Ru incorporated on the Al sublattice in Al7BN8 [Cm] (atomically ordered alloy, substitution at the 4b Wyckoff site, 4 neighbouring N atoms, average site–N distance 1.90 Å) was studied in HSE06, where its emission FWHM at room temperature for electron capture in charge state +1 equals 0.67 eV.

Within optB88-vdW//rev-vdW-DF2, the reaction Ir(MeCp)(cod)* → Ir(cyclo[C(CH2)CHCHCHCH])(cod)* + H* on Ir(111) precovered with 5.0 O per nm² (1.61 nm² cell, cod: 1,5-cyclooctadiene) (remark: the same calculation in rev-vdW-DF2 missed its lab check on clean surfaces' barriers; any barrier to entering the layer is left out) is found to have an E_TS relative to the gas-phase reactant of -0.81 eV.

the reaction Al(acac)* → Al* + acac* on Al/Cu-terminated η2-CuAl(001) (axes b < c < a) (acac: acetylacetonate) was studied in optB88-vdW//rev-vdW-DF2 (remark: the same calculation in rev-vdW-DF2 missed its lab check; DFT didn't follow the whole path), where its forward barrier E_a,fwd, referenced to the adsorbed reactant equals 1.26 eV.

the aqueous oxidation of the Si-Si bond of SiH2F-SiH3 (a cluster model of silicon) by peracetic acid with HF (3 further explicit waters, etchant at 1 mol/L, its parts already together, multistep oxidation) was studied in ωB97M-V/SMD//B3LYP-D4 (remark: this method missed its lab check; the change with temperature is unreliable), where its Gibbs free energy barrier at 80 °C (largest rise from the reactants or any preceding minimum) equals 88.4 kJ mol⁻¹ and its log10(k_Eyring/s⁻¹) per bond at 80 °C with 1 mol/L pre-associated etchant equals -0.2.

gaseous TiCl3(Me-amd)⁻ (doublet, anion of: trichloro(N,N'-dimethylacetamidinato)titanium) was studied in ωB97X-D3(BJ), where its vibrational zero-point energy equals 3.691 eV.

Within PBEsol on HSE06 geometries, the model's 18 Hf atoms bonded to six O in the amorphous HfO2 in a stack of HfO2/SiO2 on Si0.75Ge0.25(001) strained to Si (remark: atoms' shifts narrowly missed their lab check; one small model of the interface; the alloy is an ordered stand-in; the frozen core made Hf's shifts 21% too large in test molecules) is found to have a mean Hf 4f chemical shift (initial state) from the average binding energy in the bulk-like region of the amorphous HfO2 of -0.04 eV, a minimum initial-state Hf 4f core-level shift relative to the mean line inside the amorphous HfO2 of -0.41 eV and a highest initial-state Hf 4f binding energy shift with respect to the average inside the a-HfO2 of 0.23 eV.

A defect pair of N incorporated on the O sublattice and N incorporated on the O sublattice in rhombohedral lanthanum aluminum oxide [R-3c] (lowest-energy configuration for each charge state) was studied in r²SCAN (remark: rough, as the host's stress is far from linear; the supercell may bias an open shell's anisotropy; not checked against measurements), where its lowest eigenvalue of the elastic dipole tensor in charge state +3, with the Fermi level at the VBM (positive for lattice expansion) equals 15.4 eV, its middle of the three eigenvalues of the elastic dipole P, charge state q = +3, Fermi level pinned at the VBM, P > 0 for expansion equals 19.0 eV and its elastic dipole tensor, max. principal value (q = +3, E_F at VBM, > 0 for expansion) equals 20.5 eV.

Within PBEsol on HSE06 geometries, a defect pair of N incorporated on the O sublattice and Mg incorporated on the In sublattice in bixbyite indium sesquioxide [Ia-3] (charge +2, spin 1, on the In site with 6 O at a mean 2.19 Å, about C1 symmetry, nucleus: O with 1 N at 1.26 Å and 1 Mg at 2.16 Å, 1.26 Å from the atom with the most spin) is found to have an isotropic ¹⁷O HFCC of -8.90 MHz, an axial component of the ¹⁷O hyperfine tensor, (A∥ − A_iso)/2 of 24.2 MHz, a ¹⁷O quadrupole coupling constant of -7.04 MHz and a spin density integrated over the atom's Voronoi cell of 0.560 electrons.

Within HISS, F on O's site next to Sn on Si's site in alpha-quartz SiO2 [P3221] (net spin 0 μB at charge +1 and 1 μB at charge 0, in a metastable form at charge +1) (remark: it has rearranged away from the named sites; one vibration describes it poorly; such values missed their lab check) is found to have a S_HR in charge state +1, from the geometry of charge state 0 of 100, a ħΩ (charge +1, +1/0 configuration coordinate) of 18 meV, a S_HR in charge state 0, from the geometry of charge state +1 of 120, a ħΩ (charge 0, +1/0 configuration coordinate) of 17 meV, an emission FWHM at 0 K for electron capture in charge state +1 of 0.56 eV and an emission linewidth at 0 K for hole capture by the 0 charge state of 0.55 eV.

Within r²SCAN, Co on the Ni site at the coincidence interface between NiAl(110) and Si-terminated 3C-SiC(111) (solute on an Ni site, 0.9 Å from the interface, 1.16 nm²/solute, 10:14 matched surface cells, rotated 10.9°, SiC strained by 1.4%/-0.6%) (remark: not checked against measurements; an idealized interface, with no sites tried inside the SiC) is found to have an E_seg relative to a substitutional site in bulk NiAl (negative if bound) of -0.07 eV.

Within r²SCAN with half a core hole, an O atom (neighbours In at 2.17 Å (which has 6 O), In at 2.20 Å (3 O), In at 2.23 Å (6 O), In at 2.34 Å (6 O); 3.5 Å from the defect) at an O vacancy (charge 0; the missing O was bonded to 3 In; nearest metals In at 1.7 Å, In at 1.8 Å, In at 2.8 Å, In at 3.3 Å and In at 3.7 Å) in amorphous indium zinc oxide with an atomic In:Zn ratio of 2:1 (remark: such values missed their lab check; a learned potential made the glass) is found to have an O K-edge NEXAFS onset shift referenced to the same atom without the defect of -0.83 eV and an O K-edge absorption centroid shift relative to the same atom without the defect of -0.27 eV.

Within TASK on r²SCAN+rVV10 geometries, 2H-MoS2:As (P63/mmc, [As] = 5.8×10²⁰ cm⁻³, 1.56% of S sites) (bulk layered material, ordered neutral dopants, lattice constants fixed at pristine r2SCAN+rVV10 values, SOC neglected) (remark: the same calculation in HSE06 missed its lab check; the band edge that is followed isn't the host's outermost in this method) is found to have a calculated hole-induced band gap change in the pristine host (jellium model, equal carrier density) of 0.005 eV.

Within r²SCAN on r²SCAN+rVV10 geometries, a Cl atom (bonded to Ge of the surface) of reacted SiH3Cl (split into SiH3 (on Ge) and Cl (on Ge)) on bare Ge(100) in the p(2×2) buckled-dimer reconstruction (surface coverage 0.78 nm⁻²) (remark: other products may be lower) is found to have a ground-state Bader charge of Cl of -0.57 e, a Bader charge of Cl with the core hole (hole charge included) of 0.07 e and a number of electrons gained by the adsorbate on core-hole formation from Bader analysis, which overestimates the charge transfer of 0.29.

An O atom (neighbours Ga at 2.07 Å (which has 6 O), In at 2.11 Å (6 O), In at 2.14 Å (6 O), In at 2.42 Å (7 O); 3.67 Å from the defect) at an O vacancy (charge +2; the missing O was bonded to 2 In and 2 Ga; nearest metals In at 1.8 Å, Ga at 2.1 Å, In at 2.2 Å, Ga at 2.6 Å and Ga at 3.4 Å) in amorphous In-Ga oxide (In:Ga = 2:1) (1 eV broadening, energy scale calibrated to ZnO's measured peak) was studied in r²SCAN with half a core hole (remark: not checked against measurements; a learned potential made the glass; includes a lasting rearrangement of the glass), where its O K-edge XANES peak height (absolute cross section, peak 1 of 2) equals 1.14 Mb and its O K-edge XAS peak cross-section (peak 2 of 2) equals 0.99 Mb.

Within r²SCAN, cleavage along a (100) plane doped with Bi at Mo sites in molybdenum [Im-3m] (Bi coverage 2.52 atoms nm⁻² or 1 per 4 primitive 1×1 cells, no net cell charge, cleavage through a 1.58 Å interlayer gap, Bi on the relaxed free surface after separation) (remark: r2SCAN probably overstates the clean faces' magnetism) is found to have a work function (of the face with Bi) of 3.49 eV.

An O atom (bonded to 2 In and 1 Zn; 2.96 Å from the defect) at an O vacancy holding one H (charge -1; as H on metal; the missing O was bonded to 2 In and 2 Zn; nearest metals Zn at 1.8 Å, In at 2.3 Å, In at 2.4 Å, Zn at 2.7 Å and Zn at 3.6 Å) in amorphous indium zinc oxide with an atomic In:Zn ratio of 1:5 was studied in r²SCAN (remark: such values missed their lab check; a learned potential made the glass; it may ionize in a larger cell; metals trap two of the electrons, and in HSE06 such forms are almost never as stable as charge +1), where its ¹⁷O C_Q equals 4.89 MHz and its electric field gradient asymmetry parameter equals 0.44.

Within PBEsol on HSE06 geometries, Rh incorporated on the Mg sublattice in B1 magnesia (charge +2, spin 1/2, about D4h symmetry, nucleus: O with 1 Rh at 1.99 Å and 5 Mg at 2.15 to 2.29 Å, 1.99 Å from the atom with the most spin, mean of 4 alike) is found to have an isotropic ¹⁷O HFCC of -2.61 MHz, an axial component of the ¹⁷O hyperfine tensor, (A∥ − A_iso)/2 of -13.3 MHz, a ¹⁷O quadrupole coupling constant of -4.86 MHz and a spin density integrated over the atom's Voronoi cell of 0.080 electrons.

Cu incorporated on the Sb sublattice in BiSbTe3 [P2/m] (chemically ordered alloy) was studied in DD-RSH-CAM, where its d_min(Cu–Te), q = -2 equals 2.61 Å and its copper displacement from the lattice site in the -2 charge state equals 1.21 Å.

Within HSE06 on r²SCAN geometries, a Zn atom (bonded to 4 O; 1.88 Å from the defect) at an O vacancy with one H 6.8 Å away (charge +1; as H on metal; the missing O was bonded to 2 In, 1 Ga and 1 Zn; the metals nearest to the vacant site are Zn at 1.9 Å, In at 1.9 Å, Ga at 2.3 Å, In at 2.5 Å and In at 3.4 Å) in amorphous In-Ga-Zn oxide (In:Ga:Zn = 3:2:1) (remark: such values missed their lab check; a learned potential made the glass; includes a lasting rearrangement of the glass) is found to have a ⁶⁷Zn quadrupole coupling C_Q (eQV_zz/h) of 30.2 MHz.

Within TASK, Ga on Al's site near the interface of Al2O3 on GaN(0001) (4.8 Å into the amorphous Al2O3 from interface 1, the Ga face, (0001), of GaN against Al2O3, at a site bonded to 4 O) (remark: one site in one model; one charge is only metastable; the same calculation in HSE06 missed its lab check) is found to have a defect transition level (0/-1) above E_V of GaN of 3.35 eV and a defect transition level (0/-2) above E_V of GaN of 3.15 eV.

Within rev-vdW-DF2, the cyclo-CH(SiCl3)CHCHCHCH adsorption structure on Ti5Si3(0001) with Si/Ti surface termination (remark: the program warned about an electronic state) is found to have a minimum bond length from adsorbed-species carbon to surface titanium of 2.10 Å, a minimum bond length from adsorbed-species hydrogen to surface titanium of 1.98 Å, a minimum bond length from adsorbed-species carbon to surface silicon of 2.27 Å, a d_max(Cl-Si) within the adsorbate of 2.05 Å, a Si-C bond length of the adsorbed species of 1.88 Å and a C-H bond length of the adsorbed species of 1.15 Å.

Within r²SCAN, an O atom (bonded to 2 Ga and 1 Zn; 2.76 Å from the defect) at interstitial H (charge -1; as H on metal; nearest metals In at 1.9 Å, Ga at 1.9 Å, Zn at 2.0 Å, Ga at 3.1 Å and Ga at 3.3 Å) in amorphous oxide with a metal composition of In:Ga:Zn = 1:3:2 (remark: such values missed their lab check; a learned potential made the glass; usually not the lowest form at this charge) is found to have a ¹⁷O C_Q of 5.05 MHz and an electric field gradient asymmetry parameter of 0.83.

Within HSE06 on r²SCAN geometries, As-site P at the As core of the 90° Lomer dislocation in gallium(III) arsenide [F-43m] (Burgers vector 1/2⟨110⟩, line along ⟨110⟩, glide plane (001), core structure: 5/7 ring, one defect per 16.0 Å of line) (remark: the same calculation in r2SCAN missed its lab check in Si; the crystal between the cell's cores is strongly sheared) is found to have an E_b to the dislocation (E_b > 0 attractive), E_F − E_VBM = 0.28 eV of 0.30 eV and an E_b to the dislocation (E_b > 0 attractive), E_F − E_VBM = 0.69 eV of 0.30 eV.

A Zn atom (bonded to 4 O; 2.62 Å from the defect) at interstitial H (charge +1; as a hydroxyl; nearest metals Ga at 2.4 Å, Zn at 2.5 Å, Zn at 2.6 Å, Ga at 2.8 Å and Ga at 3.1 Å) in amorphous gallium zinc oxide with an atomic Ga:Zn ratio of 2:1 was studied in LAK on r²SCAN geometries (remark: such values missed their lab check; a learned potential made the glass), where its ⁶⁷Zn quadrupole coupling C_Q (eQV_zz/h) equals 21.2 MHz.

SiC [F-43m] (in biaxial tension in (100), equal strains in the plane, free along its normal) was studied in r²SCAN, where its dilatation (V − V_0)/V_0 at ε_biaxial = 24% equals 26.1 %, its dilatation (V − V_0)/V_0 at ε_biaxial = 26% equals 27.7 %, its dilatation (V − V_0)/V_0 at ε_biaxial = 28% equals 28.0 %, its dilatation (V − V_0)/V_0 at ε_biaxial = 30% equals 28.2 % and its dilatation (V − V_0)/V_0 at ε_biaxial = 32% equals 7.5 %.

An O atom (of a hydroxyl; neighbours Zn at 1.96 Å (which has 4 O), Zn at 2.06 Å (4 O), In at 2.22 Å (6 O); H at 0.984 Å; 0.98 Å from the defect) at interstitial H (charge +1; as a hydroxyl; nearest metals Zn at 2.4 Å, Zn at 2.4 Å, In at 2.7 Å, In at 2.9 Å and Ga at 3.0 Å) in amorphous oxide with a metal composition of In:Ga:Zn = 3:1:1 was studied in r²SCAN with a full core hole (remark: such values missed their lab check; a learned potential made the glass), where its O K-edge NEXAFS onset shift referenced to the same atom without the defect equals 2.07 eV and its O K-edge absorption centroid shift relative to the same atom without the defect equals 1.00 eV.

the reaction Ni(tmeda)Cl2* → NiCl2* + tmeda* on Al/Ni-terminated NiAl(110) precovered with 3.0 CH3CH(CH2)CH3 per nm² (1.64 nm² cell, tmeda: tetramethylethylenediamine) was studied in optB88-vdW//rev-vdW-DF2 (remark: the same calculation in rev-vdW-DF2 missed its lab check on clean surfaces' barriers; the path may rise further; only an estimate, as no saddle converged), where its forward barrier E_a,fwd, referenced to the adsorbed reactant equals 0.67 eV.

Within rev-vdW-DF2//r²SCAN+rVV10, the reaction MoO2Cl* → MoO2* + Cl* (further dissociation; following MoO2Cl2 → MoO2Cl* + Cl*; the grafted Mo is bonded to one N and one Ta of the surface) on bare cubic TaN(100), distorted (surface cell area 1.54 nm²) (remark: not checked against measurements; a higher saddle may lie on the way; its electronic state is in doubt; other bonds change too; the forward barrier counts from a state in which a bond has already changed; the ideal slab's distortion is peculiar to this cell; the saddle covers only a later part of the step; the saddle may be that of another motion; the starting surface has a lower form) is found to have a forward barrier from the beginning of the reaction path of 0.02 eV.

Within r²SCAN-D4//ωB97X-D3(BJ), the gas-phase EI fragmentation pathway SeCl(NiPr2) + e⁻ → Se(NiPr2) + Cl⁺ + 2e⁻ (remark: not checked against measurements) is found to have a thermochemical threshold at 0 K of 15.56 eV.

Ru incorporated on the Ga sublattice in wurtzite gallium(III) nitride (charge -1, spin 2, about Cs symmetry, nucleus: Ga with 4 N at 1.95 Å, 5.22 Å from the atom with the most spin) was studied in DD-PBE0 on HSE06 geometries (remark: the ground state is unsure; the isotropic part lacks core polarization), where its A_iso(⁶⁹Ga) equals 5.55 MHz and its dipolar hyperfine coupling T(⁶⁹Ga) (A∥ = A_iso + 2T) equals 0.40 MHz.

the gas-phase insertion SiH2Cl2 + SiHCl → SiH2ClSiHCl2 was studied in ωB97M-V//ωB97X-D3(BJ), where its Eckart-barrier tunneling enhancement factor at the highest saddle point at 100 °C equals 1, its Eckart-barrier tunneling enhancement factor at the highest saddle point at 200 °C equals 1, its Eckart-barrier tunneling enhancement factor at the highest saddle point at 300 °C equals 1 and its Eckart-barrier tunneling enhancement factor at the highest saddle point at 400 °C equals 1.

the oxidation by aqueous H2O2 plus HCl of the Si-Si back bond of SiF2-Si on an edge of an H-capped Si10 cluster ((100) model) (explicit solvation +3 H2O, 1 M etchant, components pre-bound, alternative to the lowest path located, one-step oxidation) was studied in ωB97M-V/SMD//B3LYP-D4 (remark: this method missed its lab check), where its Gibbs free energy barrier at 25 °C (largest rise from the reactants or any preceding minimum) equals 80.2 kJ mol⁻¹.